Task: estimate the PBEsol ΔSCF on r2SCAN+rVV10 geometries result for a C atom (bonded to 3 H and Si, and to Ta of the surface) of intact adsorbed SiMe2(NMe2)2 on distorted cubic TaN(100) without adsorbates (0.65 nm⁻² coverage) (remark: its lab check passed, but had no case like this; the thin slab distorts; the surface is metastable, as it has a lower form; partly dissociated, with a bond stretched by over 18%; the slab is probably too thin, so it may be 0.4 eV off).
Answer: C 1s binding energy (referenced to the Fermi level, calibrated to one measured line) 285.21 eV

Q: What does r2SCAN ΔSCF on HSE06 geometries give for an N atom (bonded to 3 Si at 1.75 to 1.83 Å; 5.5 Å into the amorphous Si3N4 from the interface) in a stack of Si(111)–Si3N4 interface (remark: atoms' shifts narrowly missed their lab check; one small model of the interface)?
A: The N 1s core-level shift with respect to the mean binding energy in the a-Si3N4 interior is 0.39 eV.

Task: estimate the ωB97M-V//ωB97X-D3(BJ) result for gaseous AlBr2(C2H4) (name: dibromo(ethylene)aluminium) (remark: not checked against measurements).
Answer: adiabatic IE 7.01 eV

Q: What does ωB97X-D3(BJ) give for the gas-phase reaction of Ni(dmap)2 with atomic hydrogen to give Ni(CH3N(CH3)CH2C(CH3)O)(dmap) and H2 (dmap: 1-dimethylamino-2-propoxide)?
A: The molar reaction entropy Δ_rS at T = 298 K and p = 1 bar is 62.6 J/(mol K) and the zero-point energy correction to the reaction enthalpy is -15.3 kJ/mol.

Task: estimate the DD-PBE0 on HSE06 geometries result for B on Si's site next to interstitial Cu in alpha-quartz SiO2 (P3221) (charge +1, spin 1/2, about C1 symmetry, nucleus: O with 1 B at 1.59 Å, 1 Si at 1.65 Å and 1 Cu at 1.84 Å, 1.84 Å from the atom with the most spin).
Answer: isotropic hyperfine parameter a for ¹⁷O -35.2 MHz, oxygen-17 anisotropic hyperfine constant b, defined by A∥ = a + 2b -11.7 MHz, ¹⁷O quadrupole coupling constant 5.61 MHz and site spin magnetisation (Voronoi-cell integration) 0.058 electrons

Task: estimate the HSE06 + Boltzmann transport with a constant mean free path result for RbAu4In2 (I4/mcm, no. 140) (after r2SCAN structural relaxation) (remark: not checked against measurements).
Answer: transverse Lorentz-force magnetoresistance Δρ/ρ (mean over three axes, B × MFP = 100 T nm) 9.0 %, transverse Lorentz-force magnetoresistance Δρ/ρ (mean over three axes, B × MFP = 1000 T nm) 160 %, orbital Δρ_∥/ρ_0 averaged over three axes at Bℓ = 100 T·nm 5.5 % and orbital Δρ_∥/ρ_0 averaged over three axes at Bℓ = 1000 T·nm 62 %

Task: estimate the r2SCAN+rVV10 result for the band of the antisymmetric C-H stretch of CH3 bonded to Si (6 modes per cell) at the reacting site after the step Si-H* + SiMe3(NMe2) → Si-SiMe3* + HNMe2 on Si(111), with one H on each top Si atom (1.2 nm² cell) (remark: the product may have lower forms).
Answer: ω_harm (lowest mode of the band) 3090 cm⁻¹, max. harmonic freq. in the band 3116 cm⁻¹, vibrational wavenumber (harmonic, probing field normal to the surface) 3093 cm⁻¹ and harmonic IR band position for light polarized parallel to the surface 3098 cm⁻¹

Q: What does DFT (LDA) give for polar orthorhombic (Pca21) Hf0.5Zr0.5O2 with Ti on 3.12% of the cation sites (stress-free, one quasi-random Zr16Hf15TiO64 cell) (remark: not checked against measurements)?
A: The a-axis length is 5.192 angstrom, the b lattice parameter is 4.987 angstrom and the c is 5.007 angstrom.

Task: estimate the B2GP-PLYP-D3(BJ)//ωB97X-D3(BJ) result for gaseous RhMeCl⁺ (triplet, cation of: chloro(methyl)rhodium) (remark: the singlet is spin-contaminated, so the true gap is probably about twice this).
Answer: E_el(S = 0) − E_el(S = 1) 0.22 eV

Q: What does rev-vdW-DF2 give for ZrI4 adsorbed on Si-terminated ZrSi2(021) (axes c < a < b) (remark: this method missed its lab check; some starts fell apart, so it may be short-lived)?
A: The adsorption energy ΔE_ads (exothermic negative) is -2.29 eV and the formation energy relative to Zr(s), HI(g) and H2(g) is -7.37 eV.

Q: What does HSE06 on r2SCAN geometries give for an O atom (bonded to 2 In and 1 Ga; 2.79 Å from the defect) at an O vacancy (charge 0; the missing O was bonded to 2 In and 1 Ga; nearest metals In at 1.6 Å, In at 1.8 Å, Ga at 2.8 Å, In at 3.2 Å and In at 3.9 Å) in amorphous mixed oxide of indium, gallium and zinc in the atomic proportions 4:1:1 (remark: such values missed their lab check; a learned potential made the glass; includes a lasting rearrangement of the glass)?
A: The nuclear quadrupole coupling constant C_Q of ¹⁷O is -4.39 MHz.

Task: estimate the r2SCAN on r2SCAN+rVV10 geometries result for Ta-doped 2H-MoSe2 (P63/mmc) with 4.17% of Mo sites substituted (6.7×10²⁰ cm⁻³) (neutral dopants periodically arranged in the layered bulk, cell fixed to the undoped r2SCAN+rVV10 one, spin-orbit interaction omitted) (remark: not checked against measurements).
Answer: folding-corrected band slope dE/dk at the Fermi surface relative to the undoped band's 0.93, Bloch character of the unfolded band at the Fermi energy 79 %, fraction of the band's weight on tantalum at the Fermi surface 5.4 % and wavefunction weight of the undoped band on the replaced atom at k_F 3.2 %

Task: estimate the harmonic transition-state theory on r2SCAN+rVV10//rev-vdW-DF2 result for the reaction N2O* → NO* + N* on Cu(111) (remark: the same calculation in rev-vdW-DF2 missed its lab check on barriers).
Answer: log10 of the forward rate constant in s⁻¹ at 200 °C -1.7, log10 of the forward rate constant in s⁻¹ at 300 °C 0.4, log10 of the forward rate constant in s⁻¹ at 400 °C 2.0, log10 of the site-normalized backward rate constant in s⁻¹ at unit coverages, 300 °C 7.4 and log10 of the reaction probability per incident gas molecule at 300 °C -11.9

Q: What does rev-vdW-DF2 give for a single C-for-Si substitution 3.0 Å under the mixed Co–Si termination of CoSi(100) (carbon relaxes away from the ideal site) (remark: this method missed its lab check on pure metals; the clean slab may be magnetic)?
A: The reaction energy for C substitution on the Si site, consuming CH4(g) and producing 2 H2(g) and Si(s) is 4.66 eV.

Q: What does scalar-relativistic r2SCAN give for the He + Os system (two neutral atoms in free space) (lowest-energy state found, separate α and β spatial orbitals)?
A: The total spin squared ⟨S²⟩ at an interatomic distance of 2.4 Å is 6.01, the total spin squared ⟨S²⟩ at an interatomic distance of 2.6 Å is 6.02, the total spin squared ⟨S²⟩ at an interatomic distance of 2.8 Å is 6.02 and the total spin squared ⟨S²⟩ at an interatomic distance of 3 Å is 6.02.

Q: What does ωB97M(2)//PBE0-D3(BJ) give for the gas-phase reaction Mg(EtCp)2 + NH3 → Mg(EtCp)(NH2) + EtCpH (remark: not checked against measurements)?
A: The enthalpy change of the reaction at 298 K is 95.4 kJ/mol.